Calculated properties

## Ru3MoZr2Si3 in Amm2
LDA results
enthalpy of formation: -0.78 eV atom⁻¹

## TaMo3S8 in P-6m2
PBE results
remark: doubtful: it includes the strain energy of another functional's geometry
enthalpy of formation: -0.90 eV atom⁻¹

## PdCoRuSi6 in Imm2
AM05 results
remark: doubtful: it includes the strain energy of another functional's geometry
enthalpy of formation: -0.46 eV atom⁻¹

## MnAu2GeS4 in I-42m
PBEsol results
enthalpy of formation: -0.16 eV atom⁻¹

## ordered LiCl0.5I0.5 in R-3m
MACE-MPA-0 (machine-learned potential) results
enthalpy of formation: -1.57 eV atom⁻¹

## Si3CO8 in Cmmm
PBE results
remark: doubtful: it includes the strain energy of another functional's geometry
enthalpy of formation: -1.71 eV atom⁻¹

## ZrTa2N3 in I4/mmm
PBE results
enthalpy of formation: -1.12 eV atom⁻¹

## ordered Cd0.5Zn0.5S in P3m1, P3m1 ordering, 12% unlike pairs
SevenNet-0 (machine-learned potential) results
enthalpy of formation: -0.70 eV atom⁻¹

## SnPb4Se5 in I4/mmm
PET-OMAD-S (machine-learned potential) results
enthalpy of formation: -0.51 eV atom⁻¹

## ordered Ta0.25Nb0.75S2 in R3m
TPSS results
remark: doubtful: it includes the strain energy of another functional's geometry
enthalpy of formation: -1.01 eV atom⁻¹

## macedonite (TiPbO3)
PBEsol results
enthalpy of formation: -2.36 eV atom⁻¹
expt.: formation enthalpy = -1195 kJ/mol, or -2.4765 eV/atom (298 K)

## Al2Cu3Ru3 in R-3m
MACE-MPA-0 (machine-learned potential) results
enthalpy of formation: -0.07 eV atom⁻¹